Calculated properties

We ran binary-encounter-Bethe (BEB) theory on Hartree-Fock orbitals with an ωB97M-V threshold on gaseous SnH3(OMe) (name: trihydrido(methoxo)tin) (remark: this method missed its lab check) and found that its maximum total electron-impact ionization cross section is 9.24 Å².
When gaseous NiCl2(NMe3) (name: dichloro(trimethylamine)nickel) is calculated with binary-encounter-Bethe (BEB) theory on G0W0 levels//ωB97X-D3(BJ) (remark: not checked against measurements), the maximum total electron-impact ionization cross section is 20.6 Å² and the electron energy at the peak of the ionisation cross section is 81 eV.